Simulation summary

polar orthorhombic (Pca21) Hf0.5Zr0.5O2 with Mn on 6.25% of the cation sites and compensating vacancies on 3.12% of the O sites, stress-free, one quasi-random Hf15Zr15Mn2O62 cell by r²SCAN+rVV10 -> average clamped static dielectric constant 22.6, static dielectric constant along the long a axis at fixed strain 19.7, clamped static relative permittivity along b 23.3, εc at fixed strain (static, polar axis) 24.9
reaction in which H2O2 oxidises the Ge–Ge bond of the germanium model fragment GeH2F-GeH3 in an aqueous medium, 3 extra explicit H2O, [etchant] = 1 M, multistep oxidation pathway by ωB97M-V/SMD//B3LYP-D4 (remark: this method missed its lab check) -> free energy of the pre-reaction complex with respect to the isolated reactants at 25 °C 25.6 kJ mol⁻¹, G_rel of the intermediate (adduct, 25 °C, separated reactants as reference) 71.1 kJ mol⁻¹, Gibbs energy of the second transition state relative to the separated reactants (2 Ge-O bonds form, Ge-Ge breaks and O-O breaks, 25 °C) 130.6 kJ/mol, product-complex free energy at 25 °C, referenced to the free reactants -346.9 kJ mol⁻¹
the reaction CHCHCH* → C2H2* + CH* on Si-terminated TaSi2(10-12) by harmonic transition-state theory on optB88-vdW//rev-vdW-DF2 (remark: the same calculation in rev-vdW-DF2 missed its lab check on barriers; the surface itself rearranges) -> log10(k1/s⁻¹), forward step, T = 200 °C 4.5, log10(k1/s⁻¹), forward step, T = 300 °C 6.0, log10(k1/s⁻¹), forward step, T = 400 °C 7.1, log10 of the reverse rate constant in s⁻¹ at 300 °C, per site at unit coverages 7.1
CsCl-type HfOs, at the r2SCAN equilibrium geometry by PBEsol -> ballistic conductance per unit area across the (001) plane 0.311 ×10¹⁵ S/m², ballistic conductance per unit area across the (110) plane 0.320 ×10¹⁵ S/m², ballistic conductance per unit area across the (111) plane 0.324 ×10¹⁵ S/m²
gas-phase reaction HfCpCl3 + Si(OH)(OSiH3)3 → Hf(OSi(OSiH3)3)CpCl2 + HCl, second reactant: a molecular model of a lone silanol; surface modeled: silica by ωB97X-D3(BJ) -> activation entropy at 298 K and 1 bar relative to the separated reactants on the singlet surface -234.8 J/(mol K), zero-point energy of the singlet transition state relative to the separated reactants -5.9 kJ mol⁻¹
gas-phase reaction SiMe3(NHSiMe3) + NH3 → SiMe2(NH2)(NHSiMe3) + CH4 by PBE0-D3(BJ) -> reaction enthalpy at 298 K -62.1 kJ mol⁻¹, molar reaction entropy Δ_rS_m at 298 K and 1 bar -8 J/(mol K)
hydroxylated (-111) face of monoclinic-phase HfO2 bearing 2.3 terminal and 2.3 bridging OH groups per square nanometer, surface Hf atom (bonded to 6 O, and to O of the adsorbate; 1.5 Å below the adsorbate-free surface's top heavy atom) beside intact adsorbed AlMe2(OiPr), surface coverage 0.76 nm⁻² by r²SCAN on r²SCAN+rVV10 geometries -> Q_Bader of Hf (ground state) 2.68 e, Bader charge on core-ionised Hf, counting the hole's positive charge 2.83 e
SiH2 on Ru(0001) with every fcc hollow filled by H, adsorbed without dissociation, 0.99/nm² by RPBE (remark: not checked against measurements; a bond of the surface opens) -> binding energy to the surface (negative if bound) -2.57 eV